Calculated properties

## monoclinic Cs₈HfMo₆O₂₄ (C2/m, No. 12)
r2SCAN results
hole effective mass at 5° from the c axis: 35 m₀

## tetragonal Na₂SrTe₄U (I4̄m2, No. 119)
r2SCAN+rVV10 results
hole effective mass m_h* in the (001) plane: 3.1 m₀
hole effective mass along the c axis: 15 m₀

## Li7Sr2CuN4 (Imm2)
r2SCAN results
hole effective mass along a: 0.60 m₀
b-axis hole mass m_h,b: 5.4 m₀

## monoclinic Fe₂Fr₂K₄O₅ (C2/m, No. 12)
r2SCAN+U results
hole effective mass at 4° from the c axis: 4.3 m₀
hole mass 4° off the bc-plane normal: 6.3 m₀
b-axis hole mass m_h,b: 40 m₀

## Ca4TeSe3 (P2/c)
r2SCAN+rVV10 results
hole effective mass m_h* at 8° from the (001) normal: 0.46 m₀
hole effective mass at 8° from the a axis: 0.86 m₀
b-axis hole mass m_h,b: 0.89 m₀

## monoclinic F₆In₂Zr (C2/m, No. 12)
r2SCAN+rVV10 results
hole effective mass at 6° from the c axis: 0.77 m₀
hole mass 6° off the bc-plane normal: 1.1 m₀
b-axis hole mass m_h,b: 1.8 m₀

## monoclinic C₈H₉NO₆ (Pc, No. 7)
r2SCAN+rVV10 results
hole mass 10° off the bc-plane normal: 1.6 m₀
hole effective mass at 10° from the c axis: 2.9 m₀

## Ag2Mg3(AsO4)3 (C2/c)
r2SCAN results
hole effective mass at 5° from the c axis: 2.4 m₀
hole mass 5° off the bc-plane normal: 9.5 m₀